Calculated properties

compound & space group & theory & result \\
\hline
SrZnSn & P6$_{3}$/mmc, no. 194 & r²SCAN & unscreened plasma frequency 1.21 eV; Fermi velocity v$_{F}$ (rms) 3.33 ×10⁵ m/s; figure of merit ρ$_{0λ}$ 151 ×10⁻¹⁶ Ω m²; lowest free-carrier plasma energy 0.82 eV; plasma frequency along the direction where it is highest 1.36 eV; ρλ product along the best axis 133 ×10⁻¹⁶ Ω m² \\
Zr$_{3}$PTe$_{3}$ & P2$_{1}$/m, no. 11 & r2SCAN+rVV10 & unscreened plasma frequency 2.52 eV; Fermi velocity v$_{F}$ (rms) 3.86 ×10⁵ m/s; figure of merit ρ$_{0λ}$ 31.7 ×10⁻¹⁶ Ω m²; lowest free-carrier plasma energy 1.22 eV; plasma frequency along the direction where it is highest 3.54 eV; ρλ product along the best axis 18.0 ×10⁻¹⁶ Ω m² \\
BaSr2Pt & Cmcm & r2SCAN+rVV10 & unscreened plasma frequency 1.93 eV; Fermi velocity v$_{F}$ (rms) 3.25 ×10⁵ m/s; figure of merit ρ$_{0λ}$ 46.4 ×10⁻¹⁶ Ω m²; lowest free-carrier plasma energy 1.83 eV; plasma frequency along the direction where it is highest 2.03 eV; ρλ product along the best axis 41.9 ×10⁻¹⁶ Ω m² \\
PuPd$_{5}$ & Cmmm, no. 65 & r²SCAN & unscreened plasma frequency 3.55 eV; Fermi velocity v$_{F}$ (rms) 3.50 ×10⁵ m/s; figure of merit ρ$_{0λ}$ 19.1 ×10⁻¹⁶ Ω m²; lowest free-carrier plasma energy 3.16 eV; plasma frequency along the direction where it is highest 3.76 eV; ρλ product along the best axis 16.2 ×10⁻¹⁶ Ω m² \\
TbIrGe & Pnma & r²SCAN & unscreened plasma frequency 2.90 eV; Fermi velocity v$_{F}$ (rms) 4.32 ×10⁵ m/s; figure of merit ρ$_{0λ}$ 26.6 ×10⁻¹⁶ Ω m²; lowest free-carrier plasma energy 2.40 eV; plasma frequency along the direction where it is highest 3.21 eV; ρλ product along the best axis 20.5 ×10⁻¹⁶ Ω m² \\
SrNiZn$_{11}$ & C2/m, no. 12 & r²SCAN & unscreened plasma frequency 5.21 eV; Fermi velocity v$_{F}$ (rms) 6.52 ×10⁵ m/s; figure of merit ρ$_{0λ}$ 12.8 ×10⁻¹⁶ Ω m²; lowest free-carrier plasma energy 4.70 eV; plasma frequency along the direction where it is highest 5.91 eV; ρλ product along the best axis 10.8 ×10⁻¹⁶ Ω m² \\
Ti$_{6}$CoIr$_{5}$ & Cmmm, no. 65 & r²SCAN & unscreened plasma frequency 3.94 eV; Fermi velocity v$_{F}$ (rms) 3.32 ×10⁵ m/s; figure of merit ρ$_{0λ}$ 12.1 ×10⁻¹⁶ Ω m²; lowest free-carrier plasma energy 3.62 eV; plasma frequency along the direction where it is highest 4.43 eV; ρλ product along the best axis 10.4 ×10⁻¹⁶ Ω m² \\
SrCu & P6$_{3}$/mmc, no. 194 & r2SCAN+rVV10 & unscreened plasma frequency 3.93 eV; Fermi velocity v$_{F}$ (rms) 6.03 ×10⁵ m/s; figure of merit ρ$_{0λ}$ 20.5 ×10⁻¹⁶ Ω m²; lowest free-carrier plasma energy 3.83 eV; plasma frequency along the direction where it is highest 4.11 eV; ρλ product along the best axis 19.5 ×10⁻¹⁶ Ω m² \\
Mg$_{2}$Rh$_{3}$Si & Cmmm, no. 65 & r²SCAN & unscreened plasma frequency 4.68 eV; Fermi velocity v$_{F}$ (rms) 7.50 ×10⁵ m/s; figure of merit ρ$_{0λ}$ 17.8 ×10⁻¹⁶ Ω m²; lowest free-carrier plasma energy 4.32 eV; plasma frequency along the direction where it is highest 4.99 eV; ρλ product along the best axis 16.0 ×10⁻¹⁶ Ω m² \\
ScNi4Ga8 & I4/mmm & r²SCAN & unscreened plasma frequency 4.40 eV; Fermi velocity v$_{F}$ (rms) 5.55 ×10⁵ m/s; figure of merit ρ$_{0λ}$ 15.7 ×10⁻¹⁶ Ω m²; lowest free-carrier plasma energy 4.18 eV; plasma frequency along the direction where it is highest 4.50 eV; ρλ product along the best axis 15.6 ×10⁻¹⁶ Ω m² \\
Ba$_{5}$Te$_{4}$I & Immm, no. 71 & r2SCAN+rVV10 & unscreened plasma frequency 2.37 eV; Fermi velocity v$_{F}$ (rms) 5.75 ×10⁵ m/s; figure of merit ρ$_{0λ}$ 51.6 ×10⁻¹⁶ Ω m²; lowest free-carrier plasma energy 2.17 eV; plasma frequency along the direction where it is highest 2.53 eV; ρλ product along the best axis 45.1 ×10⁻¹⁶ Ω m² \\
Hf3TiRu2 & P4/mmm & r²SCAN & unscreened plasma frequency 3.48 eV; Fermi velocity v$_{F}$ (rms) 3.32 ×10⁵ m/s; figure of merit ρ$_{0λ}$ 16.1 ×10⁻¹⁶ Ω m²; lowest free-carrier plasma energy 2.83 eV; plasma frequency along the direction where it is highest 3.76 eV; ρλ product along the best axis 13.3 ×10⁻¹⁶ Ω m² \\
Sr$_{2}$Au$_{4}$Zn$_{3}$Si & P-4m2, no. 115 & r²SCAN & unscreened plasma frequency 4.26 eV; Fermi velocity v$_{F}$ (rms) 6.90 ×10⁵ m/s; figure of merit ρ$_{0λ}$ 20.0 ×10⁻¹⁶ Ω m²; lowest free-carrier plasma energy 2.91 eV; plasma frequency along the direction where it is highest 4.80 eV; ρλ product along the best axis 15.6 ×10⁻¹⁶ Ω m² \\
TiNb$_{2}$Au & P4/mmm, no. 123 & r²SCAN & unscreened plasma frequency 5.13 eV; Fermi velocity v$_{F}$ (rms) 4.09 ×10⁵ m/s; figure of merit ρ$_{0λ}$ 8.42 ×10⁻¹⁶ Ω m²; lowest free-carrier plasma energy 4.07 eV; plasma frequency along the direction where it is highest 5.58 eV; ρλ product along the best axis 7.30 ×10⁻¹⁶ Ω m² \\
Y$_{2}$Ir$_{2}$Zn$_{3}$ & C2/m, no. 12 & r²SCAN & unscreened plasma frequency 3.72 eV; Fermi velocity v$_{F}$ (rms) 4.66 ×10⁵ m/s; figure of merit ρ$_{0λ}$ 17.4 ×10⁻¹⁶ Ω m²; lowest free-carrier plasma energy 3.41 eV; plasma frequency along the direction where it is highest 4.12 eV; ρλ product along the best axis 14.6 ×10⁻¹⁶ Ω m² \\
La2BiS & R-3m & r2SCAN+rVV10 & unscreened plasma frequency 3.19 eV; Fermi velocity v$_{F}$ (rms) 4.78 ×10⁵ m/s; figure of merit ρ$_{0λ}$ 23.8 ×10⁻¹⁶ Ω m²; lowest free-carrier plasma energy 3.12 eV; plasma frequency along the direction where it is highest 3.23 eV; ρλ product along the best axis 23.5 ×10⁻¹⁶ Ω m² \\
Y$_{8}$AsP$_{3}$Te$_{3}$ & R-3m, no. 166 & r2SCAN+rVV10 & unscreened plasma frequency 2.65 eV; Fermi velocity v$_{F}$ (rms) 3.90 ×10⁵ m/s; figure of merit ρ$_{0λ}$ 30.9 ×10⁻¹⁶ Ω m²; lowest free-carrier plasma energy 1.75 eV; plasma frequency along the direction where it is highest 3.01 eV; ρλ product along the best axis 24.5 ×10⁻¹⁶ Ω m² \\
Ba$_{3}$Zn$_{2}$Sn$_{3}$ & Cmcm, no. 63 & r²SCAN & unscreened plasma frequency 1.82 eV; Fermi velocity v$_{F}$ (rms) 2.86 ×10⁵ m/s; figure of merit ρ$_{0λ}$ 49.3 ×10⁻¹⁶ Ω m²; lowest free-carrier plasma energy 1.09 eV; plasma frequency along the direction where it is highest 2.60 eV; ρλ product along the best axis 26.8 ×10⁻¹⁶ Ω m² \\
Mg2AgAu4Al & R-3m & r²SCAN & unscreened plasma frequency 7.49 eV; Fermi velocity v$_{F}$ (rms) 12.2 ×10⁵ m/s; figure of merit ρ$_{0λ}$ 11.0 ×10⁻¹⁶ Ω m²; lowest free-carrier plasma energy 6.91 eV; plasma frequency along the direction where it is highest 7.77 eV; ρλ product along the best axis 10.4 ×10⁻¹⁶ Ω m² \\
CrNi$_{9}$Zn$_{2}$ & P4/mmm, no. 123 & r²SCAN & unscreened plasma frequency 3.42 eV; Fermi velocity v$_{F}$ (rms) 2.70 ×10⁵ m/s; figure of merit ρ$_{0λ}$ 14.5 ×10⁻¹⁶ Ω m²; lowest free-carrier plasma energy 2.57 eV; plasma frequency along the direction where it is highest 3.77 eV; ρλ product along the best axis 11.9 ×10⁻¹⁶ Ω m² \\
HfNbCAs & P6$_{3}$mc, no. 186 & r²SCAN & unscreened plasma frequency 2.67 eV; Fermi velocity v$_{F}$ (rms) 5.04 ×10⁵ m/s; figure of merit ρ$_{0λ}$ 38.8 ×10⁻¹⁶ Ω m²; lowest free-carrier plasma energy 2.44 eV; plasma frequency along the direction where it is highest 2.78 eV; ρλ product along the best axis 34.8 ×10⁻¹⁶ Ω m² \\
Sr$_{2}$MnPd$_{3}$Sn$_{4}$ & P-4m2, no. 115 & r²SCAN & unscreened plasma frequency 4.22 eV; Fermi velocity v$_{F}$ (rms) 5.97 ×10⁵ m/s; figure of merit ρ$_{0λ}$ 16.9 ×10⁻¹⁶ Ω m²; lowest free-carrier plasma energy 2.16 eV; plasma frequency along the direction where it is highest 4.94 eV; ρλ product along the best axis 12.3 ×10⁻¹⁶ Ω m² \\
MnVS$_{4}$ & C2/m, no. 12 & r2SCAN+rVV10 & unscreened plasma frequency 1.96 eV; Fermi velocity v$_{F}$ (rms) 3.34 ×10⁵ m/s; figure of merit ρ$_{0λ}$ 44.9 ×10⁻¹⁶ Ω m²; lowest free-carrier plasma energy 1.03 eV; plasma frequency along the direction where it is highest 2.43 eV; ρλ product along the best axis 28.1 ×10⁻¹⁶ Ω m² \\
La$_{2}$RuInC & P4/mmm, no. 123 & r²SCAN & unscreened plasma frequency 3.88 eV; Fermi velocity v$_{F}$ (rms) 5.11 ×10⁵ m/s; figure of merit ρ$_{0λ}$ 17.9 ×10⁻¹⁶ Ω m²; lowest free-carrier plasma energy 3.77 eV; plasma frequency along the direction where it is highest 4.09 eV; ρλ product along the best axis 15.6 ×10⁻¹⁶ Ω m² \\
CoNiAs & P4/nmm, no. 129 & r²SCAN & unscreened plasma frequency 2.43 eV; Fermi velocity v$_{F}$ (rms) 3.27 ×10⁵ m/s; figure of merit ρ$_{0λ}$ 28.1 ×10⁻¹⁶ Ω m²; lowest free-carrier plasma energy 2.35 eV; plasma frequency along the direction where it is highest 2.47 eV; ρλ product along the best axis 27.5 ×10⁻¹⁶ Ω m² \\
LaPt3B & P4mm & r²SCAN & unscreened plasma frequency 3.60 eV; Fermi velocity v$_{F}$ (rms) 8.43 ×10⁵ m/s; figure of merit ρ$_{0λ}$ 32.8 ×10⁻¹⁶ Ω m² \\
Ba2Ru2P2N & C2/m & r²SCAN & unscreened plasma frequency 2.69 eV; Fermi velocity v$_{F}$ (rms) 3.72 ×10⁵ m/s; figure of merit ρ$_{0λ}$ 27.1 ×10⁻¹⁶ Ω m²; lowest free-carrier plasma energy 1.65 eV; plasma frequency along the direction where it is highest 3.18 eV; ρλ product along the best axis 20.0 ×10⁻¹⁶ Ω m² \\
ScCrPt$_{6}$ & P4/mmm, no. 123 & r²SCAN & unscreened plasma frequency 3.58 eV; Fermi velocity v$_{F}$ (rms) 2.74 ×10⁵ m/s; figure of merit ρ$_{0λ}$ 12.2 ×10⁻¹⁶ Ω m²; lowest free-carrier plasma energy 2.77 eV; plasma frequency along the direction where it is highest 3.93 eV; ρλ product along the best axis 10.2 ×10⁻¹⁶ Ω m² \\
Pd$_{5}$Pt & Cmmm, no. 65 & r²SCAN & unscreened plasma frequency 6.31 eV; Fermi velocity v$_{F}$ (rms) 3.93 ×10⁵ m/s; figure of merit ρ$_{0λ}$ 6.15 ×10⁻¹⁶ Ω m²; lowest free-carrier plasma energy 6.25 eV; plasma frequency along the direction where it is highest 6.41 eV; ρλ product along the best axis 5.78 ×10⁻¹⁶ Ω m² \\
Ir2PdAl8 & Immm & r²SCAN & unscreened plasma frequency 4.05 eV; Fermi velocity v$_{F}$ (rms) 6.39 ×10⁵ m/s; figure of merit ρ$_{0λ}$ 21.4 ×10⁻¹⁶ Ω m²; lowest free-carrier plasma energy 3.48 eV; plasma frequency along the direction where it is highest 4.75 eV; ρλ product along the best axis 16.7 ×10⁻¹⁶ Ω m² \\
Zr$_{3}$Ni$_{4}$Si$_{4}$ & Immm, no. 71 & r²SCAN & unscreened plasma frequency 1.74 eV; Fermi velocity v$_{F}$ (rms) 2.91 ×10⁵ m/s; figure of merit ρ$_{0λ}$ 59.9 ×10⁻¹⁶ Ω m²; lowest free-carrier plasma energy 1.14 eV; plasma frequency along the direction where it is highest 1.98 eV; ρλ product along the best axis 49.4 ×10⁻¹⁶ Ω m² \\
Y$_{3}$RuPt$_{2}$InSn$_{2}$ & Amm2, no. 38 & r²SCAN & unscreened plasma frequency 3.26 eV; Fermi velocity v$_{F}$ (rms) 3.49 ×10⁵ m/s; figure of merit ρ$_{0λ}$ 17.5 ×10⁻¹⁶ Ω m²; lowest free-carrier plasma energy 2.72 eV; plasma frequency along the direction where it is highest 3.91 eV; ρλ product along the best axis 11.8 ×10⁻¹⁶ Ω m² \\